Computed values

We ran r2SCAN with independent particles and HSE06's gap, where absorption reaches 1 per μm on germanium (with r2SCAN cell and atomic positions) and found that its calculated optical bandgap is 0.87 eV.
We ran vdW-DF3-opt2 on niobium and found that its longitudinal sound speed is 4.95 km s⁻¹, its shear sound velocity is 1.69 km s⁻¹ and its ΘD is 210 K. Experimentally, it has a longitudinal speed of sound of 5.1 km/s (298 K), a transverse speed of sound of 2.1 km/s (polycrystal, 293 K) and a Debye temperature of 275 K (bcc, calorimetric, approximate).